DFT (r2SCAN) gives ErCu2Si2 in I4/mmm a mean Bader charge (Er) of 1.63 e, a mean Bader charge (Cu) of -0.32 e and a mean Bader charge (Si) of -0.49 e.
r2SCAN+rVV10 predicts that K2TeAt4 in I4/mmm has a mean Bader charge (K) of 0.83 e, a mean Bader charge (Te) of 0.19 e and a mean Bader charge (At) of -0.46 e.
DFT (r2SCAN) predicts that TaVAl2 in I4/mmm has a mean Bader charge (Ta) of -0.72 e, a mean Bader charge (V) of 0.42 e and a mean Bader charge (Al) of 0.15 e.
DFT (r2SCAN) predicts that Pt3Si in P4/mbm has a mean Bader charge (Pt) of -0.50 e and a mean Bader charge (Si) of 1.51 e.
DFT (r2SCAN) predicts that Mg3MnAu4 in P4/mmm has a mean Bader charge (Mg) of 1.62 e, a mean Bader charge (Mn) of 0.97 e and a mean Bader charge (Au) of -1.46 e.
r2SCAN+rVV10 gives IrV3Te8 in C2/m a mean Bader charge (Ir) of -0.46 e, a mean Bader charge (V) of 1.13 e and a mean Bader charge (Te) of -0.36 e.
DFT (r2SCAN) predicts that ThAu2Hg in Fm-3m has a mean Bader charge (Th) of 2.01 e, a mean Bader charge (Au) of -0.89 e and a mean Bader charge (Hg) of -0.22 e.
DFT (r2SCAN) predicts that TiMo8 in I4/mmm has a mean Bader charge (Ti) of 1.19 e and a mean Bader charge (Mo) of -0.15 e.
DFT (r2SCAN) predicts that Fe2Co3Si in Cmmm has a mean Bader charge (Fe) of 0.36 e, a mean Bader charge (Co) of -0.28 e and a mean Bader charge (Si) of 0.11 e.
DFT (r2SCAN) gives Fe5NiRh6 in Cmmm a mean Bader charge (Fe) of 0.70 e, a mean Bader charge (Ni) of 0.16 e and a mean Bader charge (Rh) of -0.61 e.
DFT (r2SCAN) gives Pu5Os3 in I4/mcm a mean Bader charge (Pu) of 0.94 e and a mean Bader charge (Os) of -1.56 e.
DFT (r2SCAN) gives Dy5Si3B in P63/mcm a mean Bader charge (Dy) of 1.46 e, a mean Bader charge (Si) of -1.89 e and a mean Bader charge (B) of -1.63 e.
DFT (r2SCAN) gives Sc5Co2Sb in I4/mcm a mean Bader charge (Sc) of 1.35 e, a mean Bader charge (Co) of -2.21 e and a mean Bader charge (Sb) of -2.33 e.
DFT (r2SCAN) predicts that PdIn5S8 in F-43m has a mean Bader charge (Pd) of 0.33 e, a mean Bader charge (In) of 1.41 e and a mean Bader charge (S) of -0.92 e.
DFT (r2SCAN) predicts that AgB3O5 in Pna21 has a mean Bader charge (Ag) of 0.71 e, a mean Bader charge (B) of 2.44 e and a mean Bader charge (O) of -1.60 e.
r2SCAN+rVV10 gives CaLa2YBi4 in P2/m a mean Bader charge (Ca) of 1.39 e, a mean Bader charge (La) of 1.54 e, a mean Bader charge (Y) of 1.71 e and a mean Bader charge (Bi) of -1.54 e.
r2SCAN+rVV10 predicts that cesium europium chloride in Pm-3m has a mean Bader charge (Cs) of 0.90 e, a mean Bader charge (Eu) of 1.57 e and a mean Bader charge (Cl) of -0.82 e.
DFT (r2SCAN) predicts that Ag2BiSbSe4 in Imma has a mean Bader charge (Ag) of 0.41 e, a mean Bader charge (Bi) of 1.11 e, a mean Bader charge (Sb) of 0.98 e and a mean Bader charge (Se) of -0.73 e.
DFT (r2SCAN) gives LaRh3Cu2 in P6/mmm a mean Bader charge (La) of 1.63 e, a mean Bader charge (Rh) of -0.51 e and a mean Bader charge (Cu) of -0.05 e.
r2SCAN+rVV10 gives C15H13AgN8O3 in P-1 a mean Bader charge (Ag) of 0.70 e, a mean Bader charge (C) of 0.21 e, a mean Bader charge (O) of -0.58 e, a mean Bader charge (N) of -0.45 e and a mean Bader charge (H) of 0.11 e.
DFT (r2SCAN) gives Ru2RhGa3 in P4/mmm a mean Bader charge (Ru) of -0.59 e, a mean Bader charge (Rh) of -0.65 e and a mean Bader charge (Ga) of 0.61 e.
r2SCAN+rVV10 gives SnSeS in P63mc a mean Bader charge (Sn) of 1.53 e, a mean Bader charge (Se) of -0.68 e and a mean Bader charge (S) of -0.84 e.
r2SCAN+rVV10 predicts that C10H9NO2Se in P-1 has a mean Bader charge (C) of 0.25 e, a mean Bader charge (H) of 0.06 e, a mean Bader charge (O) of -1.21 e, a mean Bader charge (N) of -1.26 e and a mean Bader charge (Se) of 0.65 e.
DFT (r2SCAN) predicts that TiSbS2 in R-3m has a mean Bader charge (Ti) of 1.74 e, a mean Bader charge (Sb) of 0.41 e and a mean Bader charge (S) of -1.07 e.